## Ruddlesden-Popper dibarium stannate (#139), sodium atom occupying a barium lattice site, substituted fraction x = 1/10
r²SCAN+D3(BJ)-ATM results
substitution energy: 5.05 eV

## Rb2SiH5F (I4mm), neutral F vacancy, 36-atom cell
PBEsol results
net spin magnetization integrated over the cell: 1 μB
largest atomic spin magnetic moment: 0.100 μB

## AgIn₃As₂S₂ (#115), selenium atom occupying an arsenic lattice site, substituted fraction x = 1/8
PET-OMat-S (machine-learned potential) results
substitution energy: -0.39 eV

## ScFeGe (#139), (100) facet, film 7.8 angstroms in thickness
vdW-DF results
remark: doubtful: it includes the strain energy of another functional's geometry
surface energy: 1.82 J/m²

## Y₂Ge₅ (#59)
r2SCAN results
theoretical Eg: 0.00 eV

## Li2ZnSiS4 (I-4), (100) surface, 5.5 Å film
HISS results
theoretical Eg: 4.29 eV
experiment: bulk Li2ZnSiS4 (orthorhombic): band gap 3.9 eV

## MgNb2S4 (Pnnm), neutral H interstitial, 28-atom cell, from the pure elements
LDA results
remark: doubtful: it includes the strain energy of another functional's geometry
defect formation enthalpy ΔHf: 0.73 eV

## BaMoSbO6 (P312), (11-20) surface, 8.1 Å film
PET-OMAD-S (machine-learned potential) results
surface energy: 0.42 J/m²

## TiMo₃Te₈ (#8), neutral antisite titanium on the molybdenum sublattice (site 2 of 2), relative to the pure elements, supercell of 24 atoms
HSE06 results
remark: doubtful: it includes the strain energy of another functional's geometry
defect formation enthalpy ΔHf: -1.15 eV

## Nb₂W₂STe₇ (#156), neutral lithium interstitial, relative to the pure elements, supercell of 36 atoms
HSE06 results
remark: doubtful: it includes the strain energy of another functional's geometry
defect formation enthalpy ΔHf: -1.50 eV

## SrMg₂PtSi (#107), (100) facet, film 8.8 angstroms in thickness
PET-OMat-S (machine-learned potential) results
surface energy: 0.89 J/m²

## Cd₂OSe (#122)
r2SCAN results
ΔHf: -0.92 eV per atom

## In₅Bi (#155), neutral oxygen interstitial, In-rich limit, 24-atom supercell
r2SCAN results
remark: doubtful: it includes the strain energy of another functional's geometry
defect formation enthalpy ΔHf: -2.19 eV

## ZrMoSi (Pnma), (100) surface, 3.5 Å film
PBEsol+DMFT results
theoretical Eg: 0.00 eV

## Ca₂MgSbBi (#36), neutral antisite calcium on the magnesium sublattice, relative to the pure elements, supercell of 30 atoms
r2SCAN results
defect formation enthalpy ΔHf: -0.27 eV

## tetragonal SrHfO3 (I4/mcm), Ir substituting for Sr, 1 in 6
vdW-DF-C09 results
remark: doubtful: it includes the strain energy of another functional's geometry
substitution energy: 11.31 eV

## ordered Si₀.₅Ge₀.₁₂₅Sn₀.₃₇₅ (#25), gallium atom occupying a silicon lattice site (site 3 of 3), substituted fraction x = 1/16
r²SCAN+rVV10 results
mean density of states in a window of roughly ±0.4 eV centred on EF: 0.160 states/eV per atom

## NiAu₆Cu₅ (#71)
PET-OMat-S (machine-learned potential) results
lowest ω_opt(Γ) (< 0 if imaginary): 65.34 cm⁻¹

## Sc₆Ru₅Fe (#12), nickel atom occupying a ruthenium lattice site (site 1 of 3), substituted fraction x = 1/10
r2SCAN results
remark: doubtful: the cells may be in different spin or electronic states, so their differences needn't come from the stated change
a: 7.895 angstrom
lattice constant b: 13.45 angstrom
length of lattice vector c: 4.522 angstrom

## SrLaAg₂Ge₂ (#164), (112̄0) facet, film 9.1 angstroms in thickness
HSE06 results
work function φ: 3.69 eV

## CsMnTe₂ (#2), neutral tellurium-site vacancy (8-fold site), supercell size: 32 atoms
r²SCAN+rVV10 results
remark: doubtful: the moment doesn't fit the electron count, so bands are partly filled on this k-mesh
net spin magnetization integrated over the cell: 1.587 μB
largest atomic spin magnetic moment: 4.364 μB

## δ-TiCu (P4/mmm)
PBEsol results
mean density of states in a window of roughly ±0.4 eV centred on EF: 1.125 states/eV per atom
polycrystalline shear modulus in the Voigt-Reuss-Hill approximation: 33.44 GPa
Young's modulus E in the Hill approximation: 92.80 GPa
elastic modulus C11: 141.0 GPa
elastic modulus C12: 131.1 GPa
elastic modulus C13: 127.3 GPa
experiment: TiCu (amorphous): Young's modulus 96.7 GPa (293 K)

## Si3C (Cmcm), (001) surface, 8.3 Å film
Tersoff (force field) results
surface energy: 1.33 J/m²

## SiBi₃O₇ (#173)
HSE06 results
mean density of states in a window of roughly ±0.4 eV centred on EF: 0.324 states/eV per atom